DFT results

At the ωB97M-V/SMD//B3LYP-D4 with no outer waters level, [Cr(C<sub>6</sub>H<sub>6</sub>O<sub>7</sub>)(H<sub>2</sub>O)<sub>4</sub>]⁺(aq) (octahedral, quartet, ligand bound by 1 alcohol O and 1 carboxyl O, protonated at carboxyl O ×2; ligand, in any protonation state: citrate) shows a Cr charge in Knizia's intrinsic atomic orbital scheme of 1.52 e, an intrinsic atomic orbital charge on the citrate ligand of -1.10 e, a mean IAO partial charge on the H₂O ligands of 0.15 e, a most positive H atomic charge (IAO) of 0.445 e and an integrated spin density on Cr of 2.91.
At the ωB97M-V/SMD//B3LYP-D4 with no outer waters level, [Cr(C<sub>3</sub>H<sub>3</sub>O<sub>4</sub>)(H<sub>2</sub>O)<sub>4</sub>]²⁺(aq) (octahedral, quartet, ligand bound by 2 carboxyl O, protonated at carboxyl O; ligand, in any protonation state: malonate) shows a Cr charge in Knizia's intrinsic atomic orbital scheme of 1.58 e, an IAO partial charge summed over the malonate ligand of -0.40 e, a mean IAO partial charge on the H₂O ligands of 0.21 e, a most positive H atomic charge (IAO) of 0.453 e and an integrated spin density on Cr of 2.92.